At the r2SCAN level, a Ga atom (bonded to 5 O; to 4 O without the defect; 2.66 Å from the defect) at interstitial H (charge +1; as a hydroxyl; nearest metals Ga at 2.3 Å, In at 2.6 Å, In at 2.6 Å, Ga at 2.7 Å and Ga at 2.7 Å) in a-InGaO (In:Ga = 1:2) (remark: not checked against measurements; a learned potential made the glass; without the cell's charged background, about 0.2 eV higher per unit of positive charge; with the core hole its sign may differ) shows an initial-state Ga 1s binding-energy shift (relative to its element's mean in the defect-free film) of 0.45 eV and an initial-state Ga 1s binding-energy shift (relative to the same atom without the defect) of 0.15 eV.

According to r2SCAN+rVV10, the band of the antisymmetric Al-O stretch of O bonded to two Al and Hf (mixed with the skeletal bend at Hf bonded to Cl and three O; 3 modes per cell) at the reacting site after the step O-H* + (O)2HfCl2* → (O)3HfCl* + HCl (earlier: HfCl4 binds at O-H and loses Cl as HCl, then the grafted group loses Cl as HCl to another O-H) on hydroxylated α-Al2O3(0001) slab bearing 15.3 bridging OH per square nanometer of surface (1.4 nm² surface cell) (remark: such values missed their lab check in r2SCAN+rVV10; the product may have lower forms; less sure, as it couples to atoms that were held) has a harmonic wavenumber of the band's lowest mode of 618 cm-1 and a harmonic wavenumber of the band's highest mode of 669 cm-1.

At the optB86b-vdW on r2SCAN geometries level, Cd migration by the vacancy mechanism in TaN in P-6m2 (on N's site, paired with a vacancy of N) (remark: not checked against measurements; a structure wasn't relaxed in its final electronic state; activation energies built on it missed their lab check) shows a migration barrier (within the (001) plane) of 3.51 eV, a upper bound on the migration barrier (in all three dimensions) of 4.39 eV and a top of the highest hop in which the guest moves (above the lowest guest-vacancy pair) of 1.51 eV.

According to r2SCAN+rVV10, N2O adsorbed on W(110)-(2×1)-O with 0.5 ML O in threefold hollows (non-dissociative adsorption, θ = 0.88 nm⁻²) (remark: at best metastable, as a reacted form is lower in r2SCAN+rVV10) has a deformation energy of the surface of 0.17 eV, a deformation energy of the adsorbate of 4.84 eV, an interaction energy of the deformed adsorbate and surface of -6.34 eV, a nonlocal dispersion term of the adsorption energy of -0.28 eV, a zero-point energy change on adsorption of -0.03 eV and a highest harmonic wavenumber of the adsorbate of 1560 cm-1.